Calculated properties

DFT-r2SCAN gives a lattice vacancy in α-Ti (remark: the same calculation in PBEsol missed its lab check) a relaxation volume of -6.6 Å³, a slope of the formation energy with tensile biaxial strain in the (001) plane of 31 meV/% and a slope of the formation energy with tensile strain under uniaxial stress along [100] of 10 meV/%. ωB97M-V//ωB97X-D3(BJ) gives gaseous HfCpF (name: (cyclopentadienyl)fluorohafnium) (remark: not checked against measurements; spin-contaminated; not a one-electron transition, so may not be a spectrum's first strong band) a vertical ionization energy of 6.94 eV. r2SCAN+rVV10 gives an orthorhombic (Pca2_1) ZrO2(001) ferroelectric capacitor with W-terminated WN(0001) electrodes at zero bias (8 cation layers thick, NiAs-type WN strained to match the film, abrupt interfaces, single domain, polarization referenced to cubic fluorite) (remark: this method missed its lab check; the electrode is strained by up to 6.8%; includes any change in the interface's bonding) a change in the electron barrier on polarization switching (pointing away from the electrode minus toward it) of 0.02 eV, a change in the electron barrier on polarization switching (pointing away from the electrode minus toward it, scaled to a thick film) of 0.02 eV and an effective screening length of 0.001 Å. ωB97M-V/C-PCM//B3LYP-D4 predicts that the aqueous cleavage of the Si-O bond of Si(OH)2-O in the ring Si(OH)2O(SiH2O) (a cluster model of strained SiO2) by HF with H3O⁺ (associative reaction path, 1 M etchant as a preformed complex, 3 added explicit waters) (remark: this method missed its lab check) has a Gibbs energy of the reactant complex relative to the separated reactants (25 °C) of 30.0 kJ/mol, a Gibbs energy of the first transition state relative to the separated reactants (Si-F forms and 2 H transfers, 25 °C) of 38.5 kJ/mol, a Gibbs energy of the intermediate relative to the separated reactants (adduct, 25 °C) of -7.1 kJ/mol and a Gibbs energy of the product complex relative to the separated reactants (25 °C) of -101.1 kJ/mol. DFT-r2SCAN gives amorphous indium gallium zinc oxide (In:Ga:Zn = 3:1:1 in atomic ratio) with interstitial oxygen (remark: a learned potential made the glass; not checked against measurements, and a related check on crystals missed) a standard deviation over sites of the transition level (0/-2) of 0.24 eV and a standard deviation over sites of the transition level above valence band (0/-2) of 0.23 eV. DFT-r2SCAN gives interstitial B in wurtzite ZnO (P63mc) a Bader charge of the B atom (defect charge +3) of 2.40 e. transition-state theory on rev-vdW-DF2//r2SCAN+rVV10 predicts that the reaction Si-H* + BCl3 → Si-Cl* + BHCl2 on Si(110), with one H on each top Si atom (1.25 nm² cell, gas at 10 Pa) (remark: this method missed its lab check on sticking probabilities) has a log10 of the net rate per site in s⁻¹, ignoring competing reactions (150 °C) of -8.4, a log10 of the net rate per site in s⁻¹, ignoring competing reactions (250 °C) of -6.8, a log10 of the net rate per site in s⁻¹, ignoring competing reactions (350 °C) of -5.6 and a log10 of the net rate per site in s⁻¹, ignoring competing reactions (450 °C) of -4.8. HSE06-D3//r2SCAN+rVV10 gives Si(OEt)4 adsorbed on bare bixbyite Y2O3(111) (coverage 0.52 per nm², intact) (remark: not checked against measurements) an adsorption energy (negative if bound) of -3.25 eV. harmonic transition-state theory on optB88-vdW//rev-vdW-DF2 predicts that the bond scission N2H4(a) → NH2NH(a) + H(a) on Ru(0001) with an ethylbenzene adlayer of 1.3 molecules/nm² (1.59 nm² cell, PhEt: ethylbenzene) (remark: the same calculation in rev-vdW-DF2 missed its lab check on clean surfaces' barriers; any barrier to entering the layer is left out) has a log10 of the reaction probability per collision from the gas (300 °C, if the layer doesn't block it) of 0.0. optB88-vdW//rev-vdW-DF2 predicts that AlHI2* → AlI2* + H* on Al/Ni-terminated NiAl(110) (remark: this method puts whole depositions too far uphill) has a reaction energy (each species adsorbed separately) of -0.10 eV. transition-state theory on rev-vdW-DF2//r2SCAN+rVV10 predicts that the reaction O-H* + Hf(NMe2)4 → O-Hf(NMe2)3* + HNMe2 (first ligand exchange) on hydroxylated (111) surface of bixbyite-type In2O3, bearing 3.4 bridging OH groups per square nanometre (1.78 nm² simulation cell) (remark: r2SCAN+rVV10 missed its lab check on barriers; a barrierless path may exist; a lower path may exist; the products lie above the transition state) has a log10 of the rate constant of crossing the barrier in s⁻¹ (from the adsorbed state, 100 °C) of 11.9 and a log10 of the rate constant of crossing the barrier in s⁻¹ (from the adsorbed state, 200 °C) of 12.1. PBEsol on HSE06 geometries predicts that a Zn vacancy in InGaZnO4 (P2/m) (Ga and Zn ordered in rows, charge +1, spin 1/2, about C1 symmetry, nucleus: O with 1 O at 1.32 Å and 1 In at 2.37 Å, part of the defect and with the most spin) (remark: the state is in doubt) has an isotropic ¹⁷O hyperfine coupling a of -29.9 MHz, an axial ¹⁷O hyperfine coupling b (A∥ = a + 2b) of -80.2 MHz, a quadrupole coupling eQVzz/h of ¹⁷O of 16.3 MHz and a net spin on the atom (in its Voronoi cell) of 0.480 electrons. CCSD(T)//ωB97X-D3(BJ) predicts that F atom elimination from ZrF(OH)2 upon gas-phase electron capture to leave the Zr(OH)2⁻ anion (remark: not checked against measurements) has a thermochemical threshold energy at 0 K of 6.28 eV. PBEsol ΔSCF on r2SCAN+rVV10 geometries predicts that an O atom (bonded to W) of intact adsorbed WOCl4 on amorphous Al2O3 with 7.2 OH per nm² (coverage 0.90 per nm²) (remark: not checked against measurements; one small patch, and a learned potential made the glass; the surface is metastable, as it has a lower form; a bond of the surface opens; less sure, as electrons probably drifted into a level that the hole pulls down) has a core-level O 1s binding-energy shift (relative to O bonded to W in gaseous WOCl4) of -2.34 eV. r2SCAN ΔSCF on r2SCAN+rVV10 geometries gives a surface Ni atom (bonded to 5 Si, and to Cl of the adsorbate; level with the adsorbate-free surface's top heavy atom) beside reacted MoCl5 (split into Cl4Mo (on Ni and Si) and Cl (on Si)) on bare NiSi(010), in the setting Pnma, whose b is the shortest axis (coverage 0.89 per nm²) (remark: its lab check passed, but had no case like this; the thin slab distorts; the surface is metastable, as it has a lower form; its calibration, in a metal, may not carry over; other products may be lower) a core-level Ni 2p3/2 binding energy (from the Fermi level, calibrated to one measured line) of 852.52 eV. r2SCAN+rVV10 with PBEsol's Born charges and ε∞ gives rock-salt MgO with 1 Be for Mg in 16 formula units ((111) film at -1% biaxial strain, space group Cm, pseudocubic axes a ≤ b ≤ c, single domain at 0 K and fixed strain) (remark: this method missed its lab check; r2SCAN+rVV10 misses the rise in permittivity seen in real (Be,Mg)O films) a lowest principal static permittivity of 9.22, a middle principal static permittivity of 9.40 and a highest principal static permittivity of 10.1.